Calculated properties

compound	system	theory	remark	result
WO2(OH)–OWO2OH + H2O (aqueous W–O cleavage, WO3 cluster model)	extra explicit H2O: 3, medium: pure water, reaction: hydrolysis	ωB97M-V/SMD//B3LYP-D4	this method missed its lab check; includes the metal's uptake of water; the metal may hold too few waters; forms with a further bridge, which can be much lower, were left out	electronic energy of the entrance-channel complex relative to the separated-reactant asymptote -113.9 kJ mol⁻¹; transition-state electronic energy for W–O bond cleavage relative to separated reactants -78.6 kJ mol⁻¹; electronic energy of the product complex relative to the isolated reactants -79.4 kJ mol⁻¹
acetic acid adsorbed on InP(100)-(2×2), ending in P dimers with one H each	coverage 0.72 per nm², intact	r2SCAN+rVV10	-	deformation energy of the surface 0.06 eV; adsorbate preparation energy 0.06 eV; interaction energy between the deformed adsorbate and the deformed surface -0.88 eV; nonlocal vdW term of the adsorption energy -0.22 eV
amorphous In-Zn-O with In:Zn = 1:3	O atom (neighbours Zn at 1.94 Å (which has 3 O), Zn at 2.01 Å (4 O), Zn at 2.02 Å (4 O), Zn at 2.15 Å (4 O); 1.52 Å from the defect) at an O vacancy (charge +2; the missing O was bonded to 4 Zn; nearest metals Zn at 1.8 Å, Zn at 1.9 Å, Zn at 2.0 Å, Zn at 2.1 Å and Zn at 3.0 Å), 1 eV smearing, energy calibration from the experimental ZnO peak position	LAK with a full core hole on r2SCAN geometries	not checked against measurements; a learned potential made the glass	cross section at the 1st of 3 maxima in the O K-edge NEXAFS spectrum 1.01 Mb; O K-edge XAS intensity at the top of peak 2 of 3 (as a cross section) 0.83 Mb; O K-edge XAS peak height (absolute cross section, 3rd of 3 peaks) 0.52 Mb
aqueous cleavage of the Si-Si bond of SiF3-SiH2CH3 (a cluster model of carbon-doped silicon) by HF	microsolvated by 3 extra waters, 1 mol/L etchant, associative route	r2SCAN-D4/SMD//B3LYP-D4	this method missed its lab check; the change with temperature is unreliable	log10 of the Eyring rate constant per bond (s⁻¹) at 80 °C and 1 M etchant -3.8